Computed values

monoclinic C8H6Cu2I2N2 (P2_1/c, no. 14) was studied in r2SCAN+rVV10 shifted to the HSE06 gap, where its refractive index n at 14° from [100] (λ = 589 nm) equals 2.22, its refractive index (589 nm, 28° from c) equals 2.59 and its refractive index at 589 nm for light polarized along b equals 3.00.
orthorhombic CrThSe3 (Pnma, no. 62) was studied in r2SCAN shifted to the HSE06 gap, where its refractive index for 589 nm light polarised parallel to the a-axis equals 3.82, its refractive index at 589 nm for light polarized along b equals 3.23 and its RI at 589 nm (along c) equals 3.76.
Within r2SCAN+U shifted to the HSE06 gap, monoclinic Na3Cd2FeO6 (C2/m, no. 12) is found to have a RI (λ = 589 nm, ⊥ ab plane) of 2.55, a refractive index for 589 nm light polarised parallel to the a-axis of 3.00 and a refractive index at 589 nm for light polarized along b of 3.24.
MgFe2O(PO4)2 (Pnma) was studied in r2SCAN+U shifted to the HSE06 gap, where its refractive index for 589 nm light polarised parallel to the a-axis equals 1.90, its refractive index at 589 nm for light polarized along b equals 1.90 and its RI at 589 nm (along c) equals 1.84.
Within r2SCAN shifted to the HSE06 gap, CaGdAl3O7 (P21) is found to have a refractive index n at 4° from [100] (λ = 589 nm) of 1.74, a refractive index at 589 nm for light polarized along b of 1.75 and a refractive index n for 589 nm light polarised almost normal to the a–b plane of 1.75.
BaSn2O3 (Pnn2) was studied in r2SCAN shifted to the HSE06 gap, where its refractive index for 589 nm light polarised parallel to the a-axis equals 2.80, its refractive index at 589 nm for light polarized along b equals 3.04 and its RI at 589 nm (along c) equals 2.48.
Within r2SCAN+rVV10 shifted to the HSE06 gap, monoclinic Rb2KUSe4 (P2/m, no. 10) is found to have a refractive index (589 nm, 51° from c) of 2.23, a refractive index n at 33° from [100] (λ = 589 nm) of 2.49 and a refractive index at 589 nm for light polarized along b of 2.65.
C28H32Cl2MnN8O2 (P-1) was studied in r2SCAN+rVV10 shifted to the HSE06 gap, where its refractive index n at 31° from [100] (λ = 589 nm) equals 1.64, its refractive index (589 nm, 35° from c) equals 1.69 and its RI at 589 nm (vibration direction 39° from b) equals 1.79.